Simulation summary

Task: estimate the PBEsol+DMFT at 600 K with a fixed double counting, paramagnetic result for Ru4Si3Zn [P4/mmm].
Answer: DMFT-calculated electronic gap of the paramagnet 0.0 eV, effective mass enhancement from dynamical mean-field theory 1.11, Sommerfeld coefficient γ per formula unit from DMFT 10.3 mJ/(mol K²), DMFT local moment μ_loc (instantaneous) 1.39 Bohr magnetons and local magnetic moment at long times in dynamical mean-field theory 0.02 Bohr magnetons